Computed values

| Crystal | Case | Functional | Remark | Result |
|---|---|---|---|---|
| aqueous conversion of [TiO(C2H6O2)(H2O)3]²⁺ (distorted octahedral, singlet, ligand bound by 2 alcohol OH, protonated at coordinated alcohol O ×2) to [TiO(C2H6O2)(H2O)4]²⁺ (octahedral, singlet, ligand bound by 1 alcohol OH, protonated at alcohol O and coordinated alcohol O) | balanced by liquid water; ligand, in any protonation state: ethylene glycol | ωB97M-V/SMD//B3LYP-D4 with no outer waters | not checked against measurements | standard free energy change ΔG° at 25 °C 14.5 kJ/mol |
| substitutional Co on Ni sites at the NiAl(110)/O-terminated α-quartz SiO2(0001) coincidence interface | most compressed Ni site, solute density 1/1.74 nm⁻², coincidence cell 15:8, twist 30°, ε(SiO2) = 2.9%, 0.8% | r²SCAN | not checked against measurements; an idealized interface, with no sites tried inside the SiO2; the partner has distorted | solute segregation energy, referenced to a substitutional site in bulk NiAl (negative values favour segregation) -0.11 eV |